Calculated properties

Formula  Space group  Case  Functional  Remark  Result
YRh$_3$Al$_2$  P6/mmm, hexagonal  -  WC  -  electronic density of states near the Fermi level (within about 0.2 eV) 0.536 states/eV per atom
HfNb2TaC4  Pmmm  -  HSE  -  computed band gap 0.00 eV
Pb2SrS3  Immm  -  r²SCAN  doubtful  average electron effective mass 0.28 m_e
ordered Ge$_{0.5}$Si$_{2.5}$N$_4$  F-43m, cubic  at 2 GPa  DD-r2SCANH  -  computed band gap 5.51 eV
D022 VAl3  I4/mmm  +4.5% shear strain between [100] and [001]  HSE  -  electronic density of states near the Fermi level (within about 0.2 eV) 0.142 states/eV per atom; E(ε) − E(0) 10.34 meV per atom; τ 5.134 GPa
Pb$_4$ZnS$_5$  I-4m2, tetragonal  -  r²SCAN  -  average electron effective mass 0.58 m_e
Sr$_2$ZnO$_2$ClBr  I4mm, tetragonal  -  MACE-MPA-0 (machine-learned potential)  -  elastic tensor component C$_{44}$ 20.12 GPa; Poisson's ratio (Voigt–Reuss–Hill average) 0.216; speed of sound (longitudinal, polycrystalline) 3.785 km s⁻¹; isotropic aggregate V$_S$ 2.277 km s⁻¹; Θ$_D$ (elastic) 276.7 K
SrHfN2  P4/nmm  -  optB88-vdW  -  cell volume per atom 16.7 Å3/atom
CdB$_2$TiO$_6$  R-3, rhombohedral  -  GGA-PBEsol  -  average electron effective mass 2.06 m_e
Ba$_4$Hg  I4/m, tetragonal  -  PET-OMat-S (machine-learned potential)  -  formation enthalpy -0.22 eV atom⁻¹
ordered In$_{0.4}$Al$_{0.6}$As$_{0.6}$P$_{0.4}$  Imm2, orthorhombic  -  DD-PBE0  -  computed band gap 1.75 eV
Co3NiSi8  Pm-3m  +4.5% biaxial strain in the (110) plane  optB88-vdW  -  electronic density of states near the Fermi level (within about 0.4 eV) 0.333 states/eV per atom; E(ε) − E(0) 37.27 meV per atom; average in-plane normal stress (+ tensile, − compressive) 8.452 GPa
ordered CdS$_{0.2}$Se$_{0.6}$Te$_{0.2}$  R3m, rhombohedral  +2.4% uniaxial strain along [11-20]  r²SCAN  -  cell volume per atom 29.5 Å3/atom
ZrV5Ga2N2  Amm2  -  optPBE-vdW  -  electronic density of states near the Fermi level (within about 0.4 eV) 0.847 states/eV per atom; ΔH$_{mix}$ relative to Zr$_3$GaN (Cmcm) and V$_3$GaN (Cmcm) 49.37 meV per atom
Sr3S2Te  P-3m1  -  GGA-PBEsol  -  hole effective mass m$_h$* harmonically averaged over directions 0.485 m_e; polycrystalline shear modulus in the Voigt-Reuss-Hill approximation 29.47 GPa; VRH-averaged elastic modulus E 72.92 GPa; elastic tensor component C$_{11}$ 82.56 GPa; elastic tensor component C$_{12}$ 24.16 GPa
RbInSbH  P3m1  -  r2SCAN+D3(BJ)  -  softest optical mode frequency at q = 0 (negative if unstable) 69.35 cm⁻¹